DFT results

[r²SCAN+rVV10] monoclinic C14H10MnN6O4 [Cc, no. 9]: average spin moment m_s per Mn site including the moments it induces = 5 Bohr magnetons
[DFT (r2SCAN)] Y2ZrZn [P4/mmm] (remark: With all its spins parallel, the crystal lies 27 meV per spin above this order in r2SCAN, which is far less than in the model. So its spins don't follow the model, and none of these values can be relied on): average spin moment m_s per Zr site including the moments it induces = 0.96 Bohr magnetons
[r²SCAN+U] FeAsO4 [I-4]: average spin moment m_s per Fe site including the moments it induces = 5 Bohr magnetons
[DFT (r2SCAN)] hexagonal Ni4 Pt1 Ti1 [P6/mmm, no. 191] (remark: With all its spins parallel, the crystal lies 0.61 meV per spin above this order in r2SCAN, which is far more than in the model. So its spins don't follow the model, and none of these values can be relied on): average spin moment m_s per Ni site including the moments it induces = 0.40 Bohr magnetons
[DFT (r2SCAN)] cubic Ba2 Hf1 In1 O6 [Fm-3m, no. 225]: average spin moment m_s per O site including the moments it induces = 0.17 Bohr magnetons
[DFT (r2SCAN)] tetragonal Ba3 O7 Tc2 [I4/mmm, no. 139]: average spin moment m_s per Tc site including the moments it induces = 2.61 Bohr magnetons
[r²SCAN+U] monoclinic Be2 F6 Mn1 [C2/c, no. 15]: average spin moment m_s per Mn site including the moments it induces = 5 Bohr magnetons
[r²SCAN+U] monoclinic Cr1 F8 Na1 Sr2 [P2_1/c, no. 14]: average spin moment m_s per Cr site including the moments it induces = 3 Bohr magnetons
[r²SCAN+U] triclinic Mn1 O6 Sb1 Zn2 [P1, no. 1]: average spin moment m_s per Mn site including the moments it induces = 4 Bohr magnetons
[r²SCAN+U] orthorhombic H3 Ni1 O7 S1 Tb1 [P2_12_12_1, no. 19]: average spin moment m_s per Ni site including the moments it induces = 2 Bohr magnetons
[r²SCAN+U] orthorhombic F4 Mg1 Mn1 [Cmmm, no. 65]: average spin moment m_s per Mn site including the moments it induces = 5 Bohr magnetons
[DFT (r2SCAN)] monoclinic Ca5 Mn1 S6 [C2/m, no. 12]: average spin moment m_s per Mn site including the moments it induces = 5 Bohr magnetons
[DFT (r2SCAN)] monoclinic Ag3 Br2 F6 Ru1 [C2/m, no. 12]: average spin moment m_s per Ru site including the moments it induces = 3 Bohr magnetons
[DFT (r2SCAN)] Ag2NiRhF8 [P2/m]: average spin moment m_s per Ni site including the moments it induces = 1 Bohr magnetons
[DFT (r2SCAN)] cubic Mn1 Rh5 S8 [F-43m, no. 216]: average spin moment m_s per Mn site including the moments it induces = 4.32 Bohr magnetons
[DFT (r2SCAN)] monoclinic Ge1 La2 O8 Ru1 [C2, no. 5]: average spin moment m_s per Ru site including the moments it induces = 2 Bohr magnetons
[DFT (r2SCAN)] RbCaFe2Cl8 [C2/m]: average spin moment m_s per Fe site including the moments it induces = 4.49 Bohr magnetons
[DFT (r2SCAN)] monoclinic Fe1 O8 V3 [Cm, no. 8]: average spin moment m_s per Fe site including the moments it induces = 4.61 Bohr magnetons
[r²SCAN+U] orthorhombic KFeF4 (potassium tetrafluoroferrate(III)) [Pnma, no. 62]: average spin moment m_s per Fe site including the moments it induces = 5 Bohr magnetons
[DFT (r2SCAN)] triclinic Ag1 O4 Ru1 [P-1, no. 2]: average spin moment m_s per Ru site including the moments it induces = 1.16 Bohr magnetons
[DFT (r2SCAN)] MgIn2IrO6 [R3]: average spin moment m_s per Ir site including the moments it induces = 0.96 Bohr magnetons
[r²SCAN+U] monoclinic Al2 Ni1 O6 Te1 [C2/c, no. 15]: average spin moment m_s per Ni site including the moments it induces = 2 Bohr magnetons
[DFT (r2SCAN)] tetragonal Ag1 Ca1 Fe1 P1 [P4/nmm, no. 129] (remark: With all its spins parallel, the crystal lies 80 meV per spin above this order in r2SCAN, which is far less than in the model. So its spins don't follow the model, and none of these values can be relied on): average spin moment m_s per Fe site including the moments it induces = 2.46 Bohr magnetons
[r²SCAN+U] tetragonal Cl5 Cs1 Eu2 [I4/mcm, no. 140]: average spin moment m_s per Eu site including the moments it induces = 6.97 Bohr magnetons
[DFT (r2SCAN)] rhombohedral V1 Zn3 [R-3m, no. 166]: average spin moment m_s per V site including the moments it induces = 1.51 Bohr magnetons
[DFT (r2SCAN)] tetragonal Co2 Cr1 Zn1 [P4/mmm, no. 123] (remark: With all its spins parallel, the crystal lies 16 meV per spin above this order in r2SCAN, which is far less than in the model. So its spins don't follow the model, and none of these values can be relied on): average spin moment m_s per Cr site including the moments it induces = 1.85 Bohr magnetons, average spin moment m_s per Co site including the moments it induces = 1.34 Bohr magnetons
[r²SCAN+U] BaNi(CO3)2 [R-3]: average spin moment m_s per Ni site including the moments it induces = 2 Bohr magnetons
[r²SCAN+U+rVV10] hexagonal Br3 H4 Mn1 N1 [P6_3, no. 173]: average spin moment m_s per Mn site including the moments it induces = 5 Bohr magnetons
[DFT (r2SCAN)] rhombohedral F6 Sr1 Ta1 [R-3m, no. 166]: average spin moment m_s per Ta site including the moments it induces = 1 Bohr magnetons
[DFT (r2SCAN)] trigonal Ca1 Ir2 O6 [P-31m, no. 162]: average spin moment m_s per Ir site including the moments it induces = 1.74 Bohr magnetons
[DFT (r2SCAN)] ZnMnSnO4 [P4122]: average spin moment m_s per Mn site including the moments it induces = 4.96 Bohr magnetons
[r²SCAN+U] monoclinic Li4 Mn1 O6 Rh1 [C2, no. 5]: average spin moment m_s per Mn site including the moments it induces = 3 Bohr magnetons, average spin moment m_s per Rh site including the moments it induces = 1 Bohr magnetons